## the reaction AlH3* → AlH2* + H* on Al/Co-terminated CoAl(110)
optB88-vdW//rev-vdW-DF2 results
remark: the same calculation in rev-vdW-DF2 missed its lab check
transition-state energy relative to the adsorbed reactant: 0.02 eV
E$_{a}$,app (from the gas-phase reactant): -3.41 eV